When BaMn2As2 in I4/mmm, No. 139 is calculated with DFT-r2SCAN, the average Ba vibrational frequency ωav is 71 cm-1, the average Mn vibrational frequency ωav is 172 cm-1 and the average As vibrational frequency ωav is 150 cm-1.
We ran DFT-r2SCAN on MoFeSi in F-43m, No. 216 and found that its average phonon frequency ⟨ω⟩ is 280 cm-1, its first-moment Debye temperature is 537 K, its largest phonon DOS gap is 0 cm-1, its vibrational energy at 0 K is 52.1 meV per atom and its specific heat at constant volume at 298 K is 0.355 J/(g K).
We ran DFT-r2SCAN on Ba3AgSbO6 in R-3c and found that its average Ag vibrational frequency ωav is 81 cm-1, its average Ba vibrational frequency ωav is 106 cm-1, its average Sb vibrational frequency ωav is 229 cm-1 and its average O vibrational frequency ωav is 357 cm-1.
When MnPdTeO6 in P-31c, No. 163 is calculated with r2SCAN+U, the average Mn vibrational frequency ωav is 171 cm-1, the average Pd vibrational frequency ωav is 274 cm-1, the average Te vibrational frequency ωav is 247 cm-1 and the average O vibrational frequency ωav is 470 cm-1.
We ran DFT-r2SCAN on Li4Al3Ge3O12I sodalite and found that its average Li vibrational frequency ωav is 349 cm-1, its average Al vibrational frequency ωav is 486 cm-1, its average Ge vibrational frequency ωav is 303 cm-1, its average O vibrational frequency ωav is 496 cm-1 and its average I vibrational frequency ωav is 58 cm-1.
We ran DFT-r2SCAN on CuAu2PS4 in P1 and found that its average Cu vibrational frequency ωav is 103 cm-1, its average Au vibrational frequency ωav is 71 cm-1, its average P vibrational frequency ωav is 370 cm-1 and its average S vibrational frequency ωav is 267 cm-1.
We ran DFT-r2SCAN on CsNaTiO3 in Cmcm, No. 63 and found that its average Cs vibrational frequency ωav is 78 cm-1, its average Na vibrational frequency ωav is 194 cm-1, its average Ti vibrational frequency ωav is 346 cm-1 and its average O vibrational frequency ωav is 397 cm-1.
When Ta2NiRuSn2 in I-42d is calculated with DFT-r2SCAN, the average Ta vibrational frequency ωav is 134 cm-1, the average Ni vibrational frequency ωav is 219 cm-1, the average Ru vibrational frequency ωav is 210 cm-1 and the average Sn vibrational frequency ωav is 159 cm-1.